Computed values

HSE06 predicts that Ge on Si's site next to Se on Si's site in diamond cubic Si (Fd-3m) (charge +1, spin 1/2, about C3v symmetry, nucleus: Se with 3 Si at 2.49 to 2.51 Å and 1 Ge at 2.66 Å, part of the defect, 2.66 Å from the atom with the most spin) (remark: probably depends on the cell's size; the isotropic part lacks core polarization; in a test radical the isotropic part was over 25% off the all-electron value) has a smallest-magnitude principal value of the ⁷⁷Se hyperfine tensor of 1731 MHz, a principal Se-77 HFCC of intermediate magnitude of 1740 MHz and a selenium-77 hyperfine interaction tensor eigenvalue with the largest absolute value of 1740 MHz.